Relaxed structures from a DFT study of the reaction Si-H* + Ti(C5Me5)(OMe)3 → Si-Ti(C5Me5)(OMe)2* + MeOH (ligand exchange on a hydrogen-ended surface) on Si(100)-(2×1), with one H on each dimer atom

They can include metastable forms, forms that only their symmetry keeps from distorting, and reference structures, such as a clean host or a free molecule. Many lattices were held, and may come from another functional. Learned potentials proposed many of the starting structures, and made any amorphous part.

A slab (13 C, 48 H, 3 O, 56 Si and 1 Ti atoms), relaxed in r2SCAN+rVV10 with the first 32 atoms held:
121
Lattice="10.8715 0 0 0 10.8715 0 0 0 30" pbc="T T F"
H 0.806 0.806 6.005
H 6.239 0.804 6
H 1.912 1.912 6.005
H 7.35 1.914 6
H 3.524 3.524 6.005
H 8.957 3.522 6
H 4.63 4.63 6.005
H 10.068 4.632 6
H 0.804 6.239 6
H 6.242 6.242 6.005
H 7.348 7.348 6.005
H 1.914 7.35 6
H 3.522 8.957 6
H 8.959 8.959 6.005
H 4.632 10.068 6
H 10.066 10.066 6.005
Si 0 0 6.928
Si 5.436 0 6.928
Si 2.718 2.718 6.928
Si 8.154 2.718 6.928
Si 0 5.436 6.928
Si 5.436 5.436 6.928
Si 2.718 8.154 6.928
Si 8.154 8.154 6.928
Si 4.077 1.359 8.287
Si 9.513 1.359 8.287
Si 1.359 4.077 8.287
Si 6.795 4.077 8.287
Si 4.077 6.795 8.287
Si 9.513 6.795 8.287
Si 1.359 9.513 8.287
Si 6.795 9.513 8.287
Si 8.132 0.025 9.644
Si 5.462 2.694 9.641
Si 10.848 2.738 9.643
Si 8.177 5.409 9.641
Si 2.695 5.46 9.642
Si 0.021 8.133 9.642
Si 5.411 8.176 9.641
Si 2.741 10.849 9.641
Si 1.359 1.356 10.916
Si 4.079 4.077 10.912
Si 6.793 6.791 10.91
Si 9.515 9.517 10.919
Si 6.799 1.364 11.085
Si 9.508 4.07 11.082
Si 1.357 6.796 11.08
Si 4.077 9.515 11.079
Si 0.004 0.001 12.241
Si 2.718 2.721 12.223
Si 5.438 5.432 12.231
Si 8.145 8.155 12.218
Si 5.438 0.005 12.476
Si 8.156 2.716 12.499
Si 10.867 5.431 12.471
Si 2.715 8.159 12.478
Si 9.599 1.282 13.742
Si 3.999 1.437 13.712
Si 1.429 3.997 13.71
Si 6.717 4.158 13.739
Si 4.147 6.721 13.709
Si 9.431 6.872 13.698
Si 6.874 9.445 13.714
Si 1.287 9.586 13.735
Si 2.222 0.51 14.942
Si 4.905 3.236 14.933
Si 3.209 4.94 14.926
Si 7.638 5.971 14.932
Si 5.929 7.66 14.921
Si 10.365 8.639 14.931
Si 8.677 10.344 14.934
Si 0.526 2.211 14.951
H 2.637 0.16 16.333
H 7.627 2.111 16.255
H 0.195 2.61 16.345
H 5.237 2.864 16.34
H 2.835 5.31 16.326
H 8.011 5.647 16.341
H 5.543 8.02 16.319
H 10.719 8.192 16.304
H 8.291 10.698 16.324
H 8.81 3.423 16.461
C 8.206 2.68 16.999
H 6.286 10.132 17.409
H 7.934 8.607 17.52
H 7.498 3.222 17.642
H 6.181 0.991 17.729
O 9.034 1.841 17.728
H 1.602 9.421 17.652
O 10.709 10.405 18.001
C 6.188 0.005 18.2
C 0.852 9.545 18.442
H 9.081 7.856 18.621
C 8.122 8.375 18.573
H 1.489 1.593 18.689
H 0.457 8.55 18.688
H 5.202 10.733 18.659
H 0.529 3.075 18.848
Ti 9.528 0.592 18.937
H 7.345 7.669 18.891
C 7.264 10.738 19.229
H 1.352 9.946 19.336
C 0.921 2.211 19.401
C 8.111 9.607 19.419
H 6.15 2.334 19.689
O 10.75 1.48 20.009
H 1.607 2.573 20.176
C 7.546 0.803 20.262
H 7.635 2.954 20.423
C 6.904 2.139 20.455
H 10.045 8.021 20.611
C 8.903 9.845 20.578
C 8.547 0.247 21.098
C 9.885 8.915 21.214
H 6.409 2.195 21.43
H 10.857 9.391 21.375
H 9.186 1.963 22.209
H 9.521 8.589 22.195
C 9.111 0.879 22.321
H 10.114 0.506 22.535
H 8.477 0.672 23.192

A slab (13 C, 48 H, 3 O, 56 Si and 1 Ti atoms), relaxed in r2SCAN+rVV10 with the first 32 atoms held:
121
Lattice="10.8715 0 0 0 10.8715 0 0 0 30" pbc="T T F"
H 0.806 0.806 6.005
H 6.239 0.804 6
H 1.912 1.912 6.005
H 7.35 1.914 6
H 3.524 3.524 6.005
H 8.957 3.522 6
H 4.63 4.63 6.005
H 10.068 4.632 6
H 0.804 6.239 6
H 6.242 6.242 6.005
H 7.348 7.348 6.005
H 1.914 7.35 6
H 3.522 8.957 6
H 8.959 8.959 6.005
H 4.632 10.068 6
H 10.066 10.066 6.005
Si 0 0 6.928
Si 5.436 0 6.928
Si 2.718 2.718 6.928
Si 8.154 2.718 6.928
Si 0 5.436 6.928
Si 5.436 5.436 6.928
Si 2.718 8.154 6.928
Si 8.154 8.154 6.928
Si 4.077 1.359 8.287
Si 9.513 1.359 8.287
Si 1.359 4.077 8.287
Si 6.795 4.077 8.287
Si 4.077 6.795 8.287
Si 9.513 6.795 8.287
Si 1.359 9.513 8.287
Si 6.795 9.513 8.287
Si 8.13 0.03 9.642
Si 5.465 2.687 9.638
Si 10.85 2.734 9.643
Si 2.694 5.461 9.636
Si 0.013 8.137 9.638
Si 5.411 8.177 9.641
Si 2.746 10.849 9.649
Si 8.177 5.411 9.65
Si 1.353 1.35 10.923
Si 4.077 4.069 10.896
Si 6.796 6.807 10.918
Si 9.509 9.523 10.916
Si 6.8 1.362 11.091
Si 9.508 4.057 11.088
Si 1.35 6.798 11.065
Si 4.094 9.519 11.091
Si 2.713 2.727 12.216
Si 5.441 5.418 12.205
Si 8.126 8.202 12.234
Si 10.867 10.864 12.25
Si 8.171 2.688 12.517
Si 10.863 5.435 12.458
Si 2.703 8.162 12.456
Si 5.468 10.87 12.508
Si 4.004 1.443 13.697
Si 1.422 4.004 13.709
Si 6.724 4.155 13.727
Si 4.13 6.708 13.653
Si 9.43 6.895 13.656
Si 1.283 9.574 13.736
Si 9.565 1.198 13.782
Si 6.935 9.5 13.81
Si 2.223 0.518 14.916
Si 0.506 2.2 14.914
Si 4.904 3.243 14.92
Si 3.209 4.948 14.913
Si 7.624 6.013 14.868
Si 5.893 7.661 14.852
Si 10.346 8.638 14.922
Si 8.686 10.361 15.236
H 7.84 1.646 16.174
H 10.764 8.059 16.23
H 2.645 0.196 16.314
H 0.173 2.574 16.322
H 5.25 2.862 16.327
H 8.874 3.668 16.266
H 2.85 5.343 16.311
H 8.003 5.783 16.291
H 5.446 7.889 16.259
H 5.904 9.823 16.921
O 8.06 1.933 17.073
C 8.259 3.353 17.112
H 7.289 3.851 17.075
H 7.459 8.193 17.18
H 5.679 0.663 17.284
H 1.602 9.408 17.319
C 5.801 10.544 17.731
O 10.697 10.276 17.845
H 8.781 3.579 18.039
Ti 9.188 0.345 18.1
H 8.868 7.693 18.102
C 7.857 8.101 18.191
C 0.921 9.472 18.174
H 4.868 10.314 18.262
H 1.226 1.48 18.365
H 0.604 8.457 18.433
O 10.09 1.843 18.721
H 7.241 7.359 18.714
C 6.958 10.499 18.669
H 6.045 2.241 18.822
C 7.85 9.413 18.895
H 0.817 3.088 19
H 1.469 9.902 19.023
C 0.566 2.021 19.056
C 7.306 0.672 19.571
C 6.619 1.986 19.715
H 7.332 2.794 19.902
C 8.743 9.793 19.936
H 9.946 8.014 20.036
H 0.773 1.678 20.081
C 8.406 0.239 20.349
H 5.923 1.968 20.563
C 9.747 8.92 20.609
H 10.7 9.427 20.778
H 9.217 2.056 21.143
C 9.05 1.018 21.443
H 9.37 8.608 21.591
H 10.015 0.592 21.727
H 8.417 1.025 22.337

A slab (13 C, 48 H, 3 O, 56 Si and 1 Ti atoms), relaxed in r2SCAN+rVV10 with the first 32 atoms held:
121
Lattice="10.8715 0 0 0 10.8715 0 0 0 30" pbc="T T F"
H 0.806 0.806 6.005
H 6.239 0.804 6
H 1.912 1.912 6.005
H 7.35 1.914 6
H 3.524 3.524 6.005
H 8.957 3.522 6
H 4.63 4.63 6.005
H 10.068 4.632 6
H 0.804 6.239 6
H 6.242 6.242 6.005
H 7.348 7.348 6.005
H 1.914 7.35 6
H 3.522 8.957 6
H 8.959 8.959 6.005
H 4.632 10.068 6
H 10.066 10.066 6.005
Si 0 0 6.928
Si 5.436 0 6.928
Si 2.718 2.718 6.928
Si 8.154 2.718 6.928
Si 0 5.436 6.928
Si 5.436 5.436 6.928
Si 2.718 8.154 6.928
Si 8.154 8.154 6.928
Si 4.077 1.359 8.287
Si 9.513 1.359 8.287
Si 1.359 4.077 8.287
Si 6.795 4.077 8.287
Si 4.077 6.795 8.287
Si 9.513 6.795 8.287
Si 1.359 9.513 8.287
Si 6.795 9.513 8.287
Si 8.132 0.024 9.643
Si 5.462 2.693 9.641
Si 10.848 2.739 9.642
Si 8.177 5.411 9.642
Si 2.695 5.46 9.642
Si 0.021 8.133 9.643
Si 5.411 8.177 9.64
Si 2.741 10.849 9.641
Si 1.359 1.357 10.916
Si 4.077 4.074 10.911
Si 6.792 6.793 10.91
Si 9.513 9.516 10.92
Si 6.8 1.362 11.085
Si 9.509 4.071 11.082
Si 1.356 6.795 11.08
Si 4.077 9.514 11.081
Si 0.005 0 12.239
Si 2.718 2.719 12.225
Si 5.438 5.429 12.226
Si 8.144 8.155 12.222
Si 5.439 0.003 12.479
Si 8.158 2.715 12.497
Si 10.868 5.43 12.475
Si 2.714 8.156 12.477
Si 9.601 1.281 13.739
Si 4 1.435 13.714
Si 1.431 3.995 13.716
Si 6.717 4.154 13.733
Si 4.147 6.715 13.703
Si 9.431 6.871 13.701
Si 6.874 9.444 13.721
Si 1.286 9.584 13.731
Si 2.221 0.506 14.942
Si 4.912 3.232 14.935
Si 3.214 4.936 14.928
Si 7.638 5.963 14.93
Si 5.927 7.651 14.919
Si 10.367 8.639 14.933
Si 8.679 10.349 14.938
Si 0.525 2.207 14.955
H 2.631 0.149 16.332
H 7.821 2.312 16.3
H 5.263 2.862 16.34
H 2.84 5.314 16.324
H 8.004 5.631 16.339
H 5.527 8.001 16.314
H 10.733 8.184 16.298
H 8.3 10.725 16.324
H 0.196 2.593 16.355
H 8.941 3.58 16.847
C 8.3 2.756 17.188
H 6.23 10.036 17.306
H 7.854 8.537 17.367
H 6.291 0.907 17.568
H 1.621 9.407 17.674
H 7.51 3.179 17.824
O 9.063 1.813 17.86
O 10.688 10.326 18.008
C 6.185 10.812 18.072
H 9.116 7.833 18.367
C 8.118 8.274 18.395
C 0.843 9.477 18.445
H 5.177 10.785 18.504
H 0.472 8.462 18.638
H 7.418 7.493 18.719
H 1.402 1.479 18.803
Ti 9.491 0.465 18.982
C 7.213 10.6 19.136
H 0.505 2.954 19.213
C 8.058 9.463 19.297
H 1.302 9.854 19.371
C 0.882 2.005 19.618
H 6.204 2.235 19.587
C 7.444 0.605 20.233
O 10.704 1.23 20.156
H 1.609 2.226 20.41
C 6.75 1.906 20.474
H 9.957 7.825 20.469
C 8.798 9.638 20.501
H 7.45 2.699 20.753
C 8.411 0.006 21.078
C 9.764 8.68 21.119
H 6.022 1.819 21.29
H 10.724 9.153 21.346
H 9.367 8.29 22.063
C 8.927 0.557 22.361
H 8.86 1.646 22.384
H 9.975 0.291 22.512
H 8.351 0.167 23.209

A slab (13 C, 48 H, 3 O, 56 Si and 1 Ti atoms), relaxed in r2SCAN+rVV10 with the first 32 atoms held:
121
Lattice="10.8715 0 0 0 10.8715 0 0 0 30" pbc="T T F"
H 0.806 0.806 6.005
H 6.239 0.804 6
H 1.912 1.912 6.005
H 7.35 1.914 6
H 3.524 3.524 6.005
H 8.957 3.522 6
H 4.63 4.63 6.005
H 10.068 4.632 6
H 0.804 6.239 6
H 6.242 6.242 6.005
H 7.348 7.348 6.005
H 1.914 7.35 6
H 3.522 8.957 6
H 8.959 8.959 6.005
H 4.632 10.068 6
H 10.066 10.066 6.005
Si 0 0 6.928
Si 5.436 0 6.928
Si 2.718 2.718 6.928
Si 8.154 2.718 6.928
Si 0 5.436 6.928
Si 5.436 5.436 6.928
Si 2.718 8.154 6.928
Si 8.154 8.154 6.928
Si 4.077 1.359 8.287
Si 9.513 1.359 8.287
Si 1.359 4.077 8.287
Si 6.795 4.077 8.287
Si 4.077 6.795 8.287
Si 9.513 6.795 8.287
Si 1.359 9.513 8.287
Si 6.795 9.513 8.287
Si 8.132 0.025 9.643
Si 5.462 2.694 9.641
Si 10.848 2.739 9.643
Si 8.177 5.411 9.641
Si 2.695 5.459 9.642
Si 0.021 8.133 9.642
Si 5.411 8.177 9.641
Si 2.741 10.849 9.641
Si 1.359 1.357 10.916
Si 4.079 4.075 10.913
Si 6.793 6.793 10.91
Si 9.514 9.517 10.919
Si 6.8 1.364 11.085
Si 9.508 4.071 11.082
Si 1.356 6.795 11.08
Si 4.077 9.515 11.08
Si 0.004 0.001 12.24
Si 2.718 2.719 12.225
Si 5.439 5.43 12.228
Si 8.146 8.156 12.221
Si 5.438 0.005 12.478
Si 8.157 2.717 12.5
Si 10.867 5.431 12.474
Si 2.714 8.158 12.476
Si 9.601 1.282 13.741
Si 4 1.435 13.716
Si 1.429 3.995 13.713
Si 6.716 4.157 13.739
Si 4.148 6.72 13.703
Si 9.431 6.873 13.701
Si 6.874 9.445 13.716
Si 1.286 9.584 13.732
Si 2.221 0.505 14.944
Si 4.904 3.238 14.934
Si 3.21 4.941 14.924
Si 7.636 5.972 14.932
Si 5.927 7.657 14.919
Si 10.365 8.64 14.935
Si 8.677 10.349 14.935
Si 0.527 2.208 14.956
H 2.628 0.144 16.335
H 7.649 2.183 16.252
H 5.241 2.874 16.343
H 2.837 5.32 16.32
H 8.004 5.652 16.343
H 5.534 8.01 16.316
H 10.724 8.194 16.307
H 8.293 10.715 16.322
H 0.199 2.597 16.354
H 8.866 3.46 16.464
C 8.232 2.742 17
H 6.267 10.052 17.273
H 6.135 0.923 17.511
H 8.071 8.583 17.512
H 7.529 3.31 17.625
O 9.022 1.887 17.752
H 1.519 9.426 17.754
O 10.599 10.383 18.043
C 6.12 10.829 18.025
H 5.109 10.699 18.431
C 0.733 9.528 18.513
C 8.049 8.374 18.587
H 1.354 1.543 18.738
H 0.34 8.524 18.724
H 7.176 7.736 18.774
H 8.941 7.789 18.819
Ti 9.42 0.597 18.953
H 0.511 3.064 19.093
C 7.136 10.741 19.116
H 6.073 2.385 19.341
C 7.98 9.628 19.395
H 1.188 9.919 19.435
C 0.851 2.116 19.531
C 7.338 0.842 20.135
O 10.642 1.401 20.091
C 6.647 2.161 20.242
H 1.582 2.337 20.318
H 7.354 2.982 20.403
C 8.696 9.914 20.593
H 9.895 8.131 20.739
C 8.29 0.327 21.05
H 5.948 2.171 21.086
C 9.672 9.035 21.306
H 10.617 9.552 21.497
H 8.686 2.083 22.215
C 8.773 0.997 22.288
H 9.273 8.725 22.278
H 9.823 0.766 22.478
H 8.189 0.671 23.158

A slab (13 C, 48 H, 3 O, 56 Si and 1 Ti atoms), relaxed in r2SCAN+rVV10 with the first 32 atoms held:
121
Lattice="10.8715 0 0 0 10.8715 0 0 0 30" pbc="T T F"
H 0.806 0.806 6.005
H 6.239 0.804 6
H 1.912 1.912 6.005
H 7.35 1.914 6
H 3.524 3.524 6.005
H 8.957 3.522 6
H 4.63 4.63 6.005
H 10.068 4.632 6
H 0.804 6.239 6
H 6.242 6.242 6.005
H 7.348 7.348 6.005
H 1.914 7.35 6
H 3.522 8.957 6
H 8.959 8.959 6.005
H 4.632 10.068 6
H 10.066 10.066 6.005
Si 0 0 6.928
Si 5.436 0 6.928
Si 2.718 2.718 6.928
Si 8.154 2.718 6.928
Si 0 5.436 6.928
Si 5.436 5.436 6.928
Si 2.718 8.154 6.928
Si 8.154 8.154 6.928
Si 4.077 1.359 8.287
Si 9.513 1.359 8.287
Si 1.359 4.077 8.287
Si 6.795 4.077 8.287
Si 4.077 6.795 8.287
Si 9.513 6.795 8.287
Si 1.359 9.513 8.287
Si 6.795 9.513 8.287
Si 8.129 0.024 9.642
Si 5.459 2.694 9.642
Si 10.847 2.742 9.641
Si 8.177 5.412 9.642
Si 2.695 5.458 9.643
Si 0.022 8.131 9.642
Si 5.414 8.175 9.642
Si 2.743 10.848 9.64
Si 1.361 1.36 10.909
Si 4.077 4.075 10.916
Si 6.796 6.792 10.916
Si 9.51 9.512 10.914
Si 6.795 1.361 11.084
Si 9.51 4.076 11.083
Si 1.358 6.794 11.081
Si 4.078 9.511 11.081
Si 0.003 0.001 12.22
Si 2.716 2.717 12.228
Si 5.439 5.431 12.232
Si 8.149 8.156 12.23
Si 5.437 -0.001 12.482
Si 8.153 2.719 12.488
Si 10.868 5.436 12.482
Si 2.719 8.152 12.479
Si 9.593 1.278 13.713
Si 3.997 1.432 13.718
Si 1.433 4 13.72
Si 6.717 4.153 13.735
Si 4.155 6.717 13.718
Si 9.434 6.874 13.72
Si 6.873 9.44 13.724
Si 1.281 9.588 13.712
Si 2.206 0.503 14.933
Si 0.508 2.207 14.934
Si 4.919 3.22 14.939
Si 3.223 4.929 14.936
Si 7.64 5.956 14.941
Si 5.933 7.657 14.941
Si 10.364 8.667 14.932
Si 8.664 10.37 14.938
H 2.57 0.12 16.329
H 0.139 2.583 16.332
H 5.269 2.825 16.335
H 2.849 5.305 16.333
H 8.03 5.596 16.338
H 5.536 8.035 16.329
H 10.753 8.287 16.325
H 8.296 10.762 16.321
H 8.255 2.798 16.391
C 7.983 2.865 17.456
H 7.194 3.621 17.55
H 8.202 8.076 17.471
O 7.555 1.623 17.915
H 8.865 3.213 18.011
H 9.969 10.19 18.238
H 3.995 1.424 18.307
O 7.207 9.673 18.285
H 4.156 10.54 18.321
C 7.682 8.364 18.397
H 10.336 1.04 18.462
H 6.861 7.653 18.551
H 5.202 3.205 18.795
C 10.146 0.097 18.994
C 4.034 0.549 18.96
Ti 7.341 0.375 19.211
H 8.394 8.264 19.23
H 3.056 0.46 19.448
H 4.891 8.762 19.631
H 0.176 10.701 19.557
C 5.541 3.217 19.834
O 9.06 0.224 19.888
H 6.418 3.866 19.889
C 5.137 0.657 19.962
C 5.835 1.843 20.336
H 4.749 3.687 20.43
C 5.192 9.033 20.646
C 5.678 10.441 20.71
H 5.957 8.323 20.966
C 6.829 1.481 21.28
H 4.321 8.891 21.296
H 7.873 3.353 21.446
C 6.728 0.076 21.515
H 8.826 1.935 21.9
C 7.826 2.377 21.933
H 7.496 9.106 22.318
H 8.646 10.447 22.318
C 7.594 10.184 22.459
H 7.575 2.548 22.987
H 7.33 10.407 23.499

A slab (13 C, 48 H, 3 O, 56 Si and 1 Ti atoms), relaxed in r2SCAN+rVV10 with the first 32 atoms held:
121
Lattice="10.8715 0 0 0 10.8715 0 0 0 30" pbc="T T F"
H 0.806 0.806 6.006
H 6.239 0.804 6
H 1.912 1.912 6.006
H 7.35 1.914 6
H 3.524 3.524 6.006
H 8.957 3.522 6
H 4.63 4.63 6.006
H 10.068 4.632 6
H 0.804 6.239 6
H 6.242 6.242 6.006
H 7.348 7.348 6.006
H 1.914 7.35 6
H 3.522 8.957 6
H 8.959 8.959 6.006
H 4.632 10.068 6
H 10.066 10.066 6.006
Si 0 0 6.928
Si 5.436 0 6.928
Si 2.718 2.718 6.928
Si 8.154 2.718 6.928
Si 0 5.436 6.928
Si 5.436 5.436 6.928
Si 2.718 8.154 6.928
Si 8.154 8.154 6.928
Si 4.077 1.359 8.287
Si 9.513 1.359 8.287
Si 1.359 4.077 8.287
Si 6.795 4.077 8.287
Si 4.077 6.795 8.287
Si 9.513 6.795 8.287
Si 1.359 9.513 8.287
Si 6.795 9.513 8.287
Si 8.132 0.026 9.644
Si 5.462 2.694 9.642
Si 10.848 2.738 9.643
Si 8.177 5.41 9.642
Si 2.696 5.459 9.643
Si 0.022 8.133 9.643
Si 5.411 8.177 9.641
Si 2.741 10.849 9.642
Si 1.359 1.356 10.918
Si 4.08 4.075 10.914
Si 6.792 6.792 10.91
Si 9.515 9.517 10.918
Si 6.8 1.364 11.086
Si 9.509 4.07 11.083
Si 1.357 6.795 11.08
Si 4.077 9.515 11.081
Si 0.004 0 12.243
Si 2.719 2.718 12.225
Si 5.439 5.431 12.232
Si 8.145 8.156 12.217
Si 5.439 0.005 12.478
Si 8.158 2.716 12.501
Si 10.868 5.43 12.474
Si 2.714 8.157 12.479
Si 9.6 1.281 13.745
Si 4 1.435 13.716
Si 1.431 3.995 13.713
Si 6.717 4.157 13.741
Si 4.148 6.72 13.709
Si 9.431 6.872 13.697
Si 6.875 9.445 13.714
Si 1.286 9.584 13.735
Si 2.222 0.505 14.946
Si 4.906 3.236 14.937
Si 3.21 4.939 14.927
Si 7.638 5.972 14.931
Si 5.931 7.659 14.921
Si 10.364 8.637 14.933
Si 8.676 10.345 14.938
Si 0.528 2.209 14.955
H 2.631 0.145 16.336
H 7.656 2.202 16.274
H 5.244 2.867 16.344
H 2.836 5.315 16.324
H 8.009 5.656 16.342
H 5.547 8.016 16.32
H 10.723 8.183 16.303
H 8.285 10.706 16.325
H 0.2 2.602 16.352
H 8.881 3.476 16.467
C 8.252 2.759 17.013
H 6.333 9.996 17.397
H 6.201 0.874 17.571
H 7.563 3.328 17.65
H 8.301 8.562 17.637
H 1.52 9.389 17.697
O 9.052 1.9 17.751
O 10.628 10.393 18.003
C 6.197 10.8 18.122
C 0.756 9.529 18.472
H 1.439 1.538 18.631
H 5.195 10.686 18.553
C 8.15 8.38 18.706
H 0.345 8.541 18.72
H 7.216 7.816 18.811
Ti 9.493 0.625 18.949
H 0.586 3.062 18.946
H 8.964 7.735 19.042
C 7.235 10.753 19.196
C 0.95 2.137 19.413
H 6.154 2.386 19.369
H 1.242 9.935 19.371
C 8.095 9.653 19.487
O 10.766 1.43 20.029
C 7.449 0.881 20.185
H 1.698 2.4 20.171
C 6.747 2.197 20.266
H 7.448 3.03 20.386
C 8.833 9.978 20.66
H 10.073 8.221 20.842
C 8.425 0.399 21.092
H 6.064 2.226 21.122
C 9.831 9.136 21.386
H 10.764 9.679 21.562
C 8.938 1.094 22.303
H 10.03 1.142 22.292
H 8.562 2.117 22.366
H 9.442 8.842 22.368
H 8.629 0.568 23.213

A slab (12 C, 44 H, 2 O, 56 Si and 1 Ti atoms), relaxed in r2SCAN+rVV10 with the first 32 atoms held:
115
Lattice="10.8715 0 0 0 10.8715 0 0 0 30" pbc="T T F"
H 0.806 0.806 6.005
H 6.239 0.804 6
H 1.912 1.912 6.005
H 7.35 1.914 6
H 3.524 3.524 6.005
H 8.957 3.522 6
H 4.63 4.63 6.005
H 10.068 4.632 6
H 0.804 6.239 6
H 6.242 6.242 6.005
H 7.348 7.348 6.005
H 1.914 7.35 6
H 3.522 8.957 6
H 8.959 8.959 6.005
H 4.632 10.068 6
H 10.066 10.066 6.005
Si 0 0 6.928
Si 5.436 0 6.928
Si 2.718 2.718 6.928
Si 8.154 2.718 6.928
Si 0 5.436 6.928
Si 5.436 5.436 6.928
Si 2.718 8.154 6.928
Si 8.154 8.154 6.928
Si 4.077 1.359 8.287
Si 9.513 1.359 8.287
Si 1.359 4.077 8.287
Si 6.795 4.077 8.287
Si 4.077 6.795 8.287
Si 9.513 6.795 8.287
Si 1.359 9.513 8.287
Si 6.795 9.513 8.287
Si 8.13 0.023 9.642
Si 5.464 2.689 9.644
Si 10.846 2.74 9.639
Si 8.175 5.411 9.646
Si 2.693 5.46 9.635
Si 0.019 8.135 9.643
Si 5.415 8.179 9.64
Si 2.744 10.85 9.646
Si 1.348 1.355 10.914
Si 4.075 4.077 10.902
Si 6.799 6.806 10.917
Si 9.507 9.516 10.921
Si 6.802 1.353 11.092
Si 9.502 4.059 11.084
Si 1.36 6.795 11.071
Si 4.098 9.524 11.085
Si 10.856 0.007 12.241
Si 2.712 2.721 12.211
Si 5.432 5.439 12.21
Si 8.147 8.17 12.246
Si 8.159 2.691 12.512
Si 10.86 5.43 12.455
Si 2.726 8.166 12.455
Si 5.466 10.866 12.514
Si 4 1.448 13.703
Si 1.415 4 13.692
Si 6.702 4.151 13.705
Si 4.154 6.738 13.692
Si 9.445 6.868 13.697
Si 1.287 9.581 13.691
Si 9.573 1.232 13.788
Si 6.926 9.456 13.796
Si 2.217 0.499 14.9
Si 0.522 2.202 14.927
Si 4.863 3.285 14.902
Si 3.179 4.975 14.89
Si 7.652 5.935 14.899
Si 5.951 7.631 14.927
Si 10.393 8.637 14.916
Si 8.691 10.345 15.135
H 5.873 0.639 16.016
H 7.496 2.304 16.011
H 2.611 0.113 16.285
H 0.222 2.585 16.343
H 5.159 2.979 16.328
H 2.812 5.34 16.293
H 8.031 5.538 16.285
H 5.566 7.921 16.344
H 10.866 8.171 16.255
H 8.905 2.893 16.894
H 5.336 10.077 16.891
C 5.615 0.255 17.005
C 7.863 2.581 17.002
H 4.722 0.797 17.338
H 7.29 3.458 17.325
Ti 8.859 10.236 17.792
C 6.731 0.43 17.976
C 7.721 1.464 17.976
O 8.611 8.472 17.985
O 10.616 10.534 17.991
H 9.334 6.562 18.083
H 1.336 0.92 18.336
H 1.704 10.052 18.324
H 7.593 6.736 18.407
C 8.575 7.201 18.552
C 0.96 10.801 18.619
H 10.27 2.477 18.69
H 5.801 8.74 18.654
C 8.521 1.302 19.13
C 6.931 10.505 19.129
C 9.63 2.213 19.537
C 6.099 9.332 19.524
H 8.783 7.253 19.629
H 0.849 10.768 19.711
C 8.065 0.144 19.828
H 9.227 3.149 19.941
H 5.182 9.656 20.03
H 6.632 8.668 20.208
H 10.261 1.769 20.309
C 8.63 10.473 21.1
H 8.447 9.4 21.196
H 9.709 10.633 21.167
H 8.176 0.087 21.972

A slab (12 C, 44 H, 2 O, 56 Si and 1 Ti atoms), relaxed in r2SCAN+rVV10 with the first 32 atoms held:
115
Lattice="10.8715 0 0 0 10.8715 0 0 0 30" pbc="T T F"
H 0.806 0.806 6.005
H 6.239 0.804 6
H 1.912 1.912 6.005
H 7.35 1.914 6
H 3.524 3.524 6.005
H 8.957 3.522 6
H 4.63 4.63 6.005
H 10.068 4.632 6
H 0.804 6.239 6
H 6.242 6.242 6.005
H 7.348 7.348 6.005
H 1.914 7.35 6
H 3.522 8.957 6
H 8.959 8.959 6.005
H 4.632 10.068 6
H 10.066 10.066 6.005
Si 0 0 6.928
Si 5.436 0 6.928
Si 2.718 2.718 6.928
Si 8.154 2.718 6.928
Si 0 5.436 6.928
Si 5.436 5.436 6.928
Si 2.718 8.154 6.928
Si 8.154 8.154 6.928
Si 4.077 1.359 8.287
Si 9.513 1.359 8.287
Si 1.359 4.077 8.287
Si 6.795 4.077 8.287
Si 4.077 6.795 8.287
Si 9.513 6.795 8.287
Si 1.359 9.513 8.287
Si 6.795 9.513 8.287
Si 8.131 0.023 9.642
Si 5.464 2.689 9.645
Si 10.846 2.739 9.64
Si 8.175 5.41 9.646
Si 2.693 5.46 9.634
Si 0.019 8.135 9.643
Si 5.414 8.18 9.639
Si 2.743 10.85 9.646
Si 1.348 1.355 10.917
Si 4.074 4.077 10.901
Si 6.798 6.805 10.914
Si 9.507 9.517 10.921
Si 6.802 1.352 11.091
Si 9.502 4.057 11.084
Si 1.36 6.795 11.072
Si 4.096 9.524 11.084
Si 10.854 0.007 12.244
Si 2.713 2.722 12.213
Si 5.431 5.44 12.209
Si 8.146 8.167 12.242
Si 8.16 2.688 12.512
Si 10.861 5.429 12.454
Si 2.725 8.165 12.457
Si 5.464 10.865 12.512
Si 4.002 1.449 13.706
Si 1.415 4 13.695
Si 6.703 4.151 13.699
Si 4.154 6.737 13.693
Si 9.445 6.866 13.692
Si 1.285 9.581 13.694
Si 9.569 1.23 13.794
Si 6.921 9.451 13.789
Si 2.217 0.501 14.9
Si 0.52 2.202 14.929
Si 4.869 3.288 14.903
Si 3.18 4.974 14.892
Si 7.655 5.93 14.895
Si 5.953 7.628 14.927
Si 10.389 8.634 14.914
Si 8.679 10.337 15.13
H 5.863 0.662 16.024
H 7.527 2.306 16.074
H 2.615 0.121 16.285
H 0.226 2.584 16.346
H 5.181 2.993 16.328
H 2.815 5.343 16.295
H 8.04 5.52 16.275
H 5.572 7.928 16.344
H 10.858 8.164 16.252
H 5.254 10.126 16.895
C 5.58 0.291 17.012
H 8.948 2.835 16.975
C 7.899 2.544 17.073
H 4.71 0.873 17.338
H 7.346 3.425 17.42
Ti 8.805 10.16 17.782
C 6.696 0.41 17.99
C 7.726 1.405 18.016
O 8.532 8.397 17.956
O 10.566 10.43 17.97
H 1.59 9.671 18.094
H 9.034 6.434 18.229
H 7.291 6.786 18.259
H 1.446 0.547 18.396
C 8.279 7.162 18.549
C 0.961 10.447 18.548
H 5.706 8.702 18.634
H 10.289 2.319 18.725
C 6.863 10.451 19.121
C 8.521 1.18 19.165
C 5.964 9.321 19.497
C 9.686 2.012 19.584
H 8.315 7.241 19.644
H 0.897 10.253 19.627
C 8.016 0.025 19.833
H 5.025 9.701 19.916
H 9.35 2.924 20.092
H 10.341 1.476 20.273
H 6.418 8.675 20.25
H 8.435 9.21 21.108
C 8.559 10.296 21.089
H 9.624 10.509 21.21
H 8.046 10.695 21.972
